r2SCAN+U run on triclinic CuFe2(AsO4)2(OH)2 in P-1 finished: density-of-states mass of conduction electrons = 18 mₑ, effective conduction band density of states (300 K) = 1.9e+21 per cm³, separation between the lowest conduction band and the next one of the same spin = 0.37 eV, effective hole mass = 24 mₑ, density of states effective mass of holes = 15 mₑ, effective density of states in the valence band at 300 K = 1.5e+21 per cm³
r2SCAN+rVV10 run on trigonal CsYCdBr6 in P312 finished: density-of-states mass of conduction electrons = 0.76 mₑ, effective conduction band density of states (300 K) = 1.7e+19 per cm³, gap to the next-higher conduction band = 1.03 eV, effective hole mass = 7.0 mₑ, density of states effective mass of holes = 11 mₑ, effective density of states in the valence band at 300 K = 9.2e+20 per cm³
r2SCAN+rVV10 run on CsRb2H3 in P-3m1 finished: density-of-states mass of conduction electrons = 1.1 mₑ, effective conduction band density of states (300 K) = 3e+19 per cm³, gap to the next-higher conduction band = 0.97 eV, effective hole mass = 0.95 mₑ, density of states effective mass of holes = 1.6 mₑ, effective density of states in the valence band at 300 K = 4.9e+19 per cm³
r2SCAN+U run on Na5LiNi2(CO3)2(PO4)2 in Pm finished: density-of-states mass of conduction electrons = 24 mₑ, effective conduction band density of states (300 K) = 2.9e+21 per cm³, separation between the lowest conduction band and the next one of the same spin = 0.33 eV, effective hole mass = 35 mₑ, density of states effective mass of holes = 15 mₑ, effective density of states in the valence band at 300 K = 1.5e+21 per cm³
r2SCAN+U run on monoclinic VP4O12 in P2_1 finished: density-of-states mass of conduction electrons = 9.7 mₑ, effective conduction band density of states (300 K) = 7.6e+20 per cm³, separation between the lowest conduction band and the next one of the same spin = 0.00 eV, spin splitting between the conduction band edges = 0.79 eV, effective hole mass = 5.2 mₑ, density of states effective mass of holes = 5.1 mₑ
r2SCAN run on orthorhombic Na2SbF5 in P2_12_12_1 finished: density-of-states mass of conduction electrons = 3.7 mₑ, effective conduction band density of states (300 K) = 1.8e+20 per cm³, gap to the next-higher conduction band = 0.00 eV, effective hole mass = 8.9 mₑ, density of states effective mass of holes = 11 mₑ, effective density of states in the valence band at 300 K = 8.7e+20 per cm³
r2SCAN+rVV10 run on hexagonal SnBr2 in P6_3/m finished: density-of-states mass of conduction electrons = 1.3 mₑ, effective conduction band density of states (300 K) = 3.6e+19 per cm³, gap to the next-higher conduction band = 0.03 eV, effective hole mass = 2.5 mₑ, density of states effective mass of holes = 5.3 mₑ, effective density of states in the valence band at 300 K = 3.1e+20 per cm³
r2SCAN+rVV10 run on monoclinic RbGeI2Br in Cm finished: density-of-states mass of conduction electrons = 0.31 mₑ, effective conduction band density of states (300 K) = 4.3e+18 per cm³, gap to the next-higher conduction band = 0.09 eV, effective hole mass = 0.098 mₑ, density of states effective mass of holes = 0.098 mₑ, effective density of states in the valence band at 300 K = 7.7e+17 per cm³
r2SCAN+U run on orthorhombic RbVOF3 in Pbam finished: density-of-states mass of conduction electrons = 24 mₑ, effective conduction band density of states (300 K) = 2.9e+21 per cm³, separation between the lowest conduction band and the next one of the same spin = 0.00 eV, density of states effective mass of holes = 41 mₑ, effective density of states in the valence band at 300 K = 6.5e+21 per cm³, ΔE to next VB (same spin) = 0.00 eV
r2SCAN+rVV10 run on tetragonal ordered BaSe0.5S0.5 in I4_1/amd finished: density-of-states mass of conduction electrons = 0.88 mₑ, effective conduction band density of states (300 K) = 2.1e+19 per cm³, gap to the next-higher conduction band = 0.00 eV, effective hole mass = 0.84 mₑ, density of states effective mass of holes = 2.8 mₑ, effective density of states in the valence band at 300 K = 1.2e+20 per cm³
r2SCAN run on trigonal NaCuAlF6 in P-31c finished: density-of-states mass of conduction electrons = 17 mₑ, effective conduction band density of states (300 K) = 1.7e+21 per cm³, separation between the lowest conduction band and the next one of the same spin = 0.00 eV, spin splitting between the conduction band edges = 3.81 eV, effective hole mass = 31 mₑ, density of states effective mass of holes = 17 mₑ
r2SCAN+rVV10 run on Zr3IBr7 in P3m1 finished: density-of-states mass of conduction electrons = 3.2 mₑ, effective conduction band density of states (300 K) = 1.4e+20 per cm³, separation between the lowest conduction band and the next one of the same spin = 0.00 eV, spin splitting between the conduction band edges = 0.39 eV, effective hole mass = 17 mₑ, density of states effective mass of holes = 7.3 mₑ
r2SCAN+rVV10 run on WOBr4 in I4/m finished: density-of-states mass of conduction electrons = 1.4 mₑ, effective conduction band density of states (300 K) = 4e+19 per cm³, gap to the next-higher conduction band = 0.18 eV, effective hole mass = 1.4 mₑ, density of states effective mass of holes = 3.4 mₑ, effective density of states in the valence band at 300 K = 1.6e+20 per cm³
r2SCAN+rVV10 run on triclinic C20H22N2NiO10S2 in P-1 finished: density-of-states mass of conduction electrons = 5.3 mₑ, effective conduction band density of states (300 K) = 3.1e+20 per cm³, separation between the lowest conduction band and the next one of the same spin = 0.56 eV, spin splitting between the conduction band edges = 0.03 eV, effective hole mass = 29 mₑ, density of states effective mass of holes = 10 mₑ
r2SCAN+U run on orthorhombic SrCoO3 in Pna2_1 finished: density-of-states mass of conduction electrons = 12 mₑ, effective conduction band density of states (300 K) = 1.1e+21 per cm³, separation between the lowest conduction band and the next one of the same spin = 0.00 eV, effective hole mass = 7.0 mₑ, density of states effective mass of holes = 7.4 mₑ, effective density of states in the valence band at 300 K = 5.1e+20 per cm³
r2SCAN run on cubic Tl2UZrO6 in Fm-3m finished: density-of-states mass of conduction electrons = 22 mₑ, effective conduction band density of states (300 K) = 2.5e+21 per cm³, gap to the next-higher conduction band = 0.49 eV, effective hole mass = 0.56 mₑ, density of states effective mass of holes = 1.5 mₑ, effective density of states in the valence band at 300 K = 4.6e+19 per cm³